splitting of adsorbed MoCl into molybdenum and chlorine adatoms on the (110) face of molybdenum already covered with 23.2 boron atoms per square nanometer, periodic surface cell of 1.12 square nanometres; RPBE//rev-vdW-DF2; reaction barrier measured from the adsorbed reactant 2.11 eV; reverse activation barrier from the separately adsorbed products 0.52 eV; coverage-induced shift of the transition-state energy from its clean-surface value, both relative to the gas phase -0.59 eV
reaction Ru(PhEt)(chd)* → Ru(chd)* + PhEt* on Ru(10-15), PhEt: ethylbenzene, chd: 1,3-cyclohexadiene; r2SCAN+rVV10//rev-vdW-DF2 (remark: the same calculation in rev-vdW-DF2 missed its lab check; a bond is so stretched that an adsorbate may be little more than its pieces; the barrier may be too low, as DFT didn't follow the whole path); reaction barrier measured from the adsorbed reactant 0.16 eV